DFT results

compound	case	theory	remark	result
free-standing rutile (P42/mnm) SnO2(110) slab with 6 cation layers	2×1, bare, 1 Zn for Sn and 1 O vacancy per cell (43 Å²), dopants in the cation layer just beneath the outermost one	r2SCAN+rVV10	not checked against measurements	solution energy (taking up wurtzite ZnO and giving off rutile SnO2) 2.270 eV per Zn; doping-induced shift of the dopant-side vacuum level relative to the far-side vacuum level -0.07 eV
unsupported 6-cation-layer Hf0.5Zr0.5O2 (001) slab cleaved from the monoclinic P21/c phase	Hf and Zr in alternate planes, 2×1 cell, bare, doped with 1 Zn for Hf and 1 O vacancy per 53 Å² cell, dopants in the second cation layer at the face with the lower vacuum level before doping	one-shot HSE06 on r2SCAN+rVV10 orbitals and geometries	not checked against measurements	incorporation energy of Zn from wurtzite ZnO, with monoclinic HfO2 as by-product 0.835 eV per Zn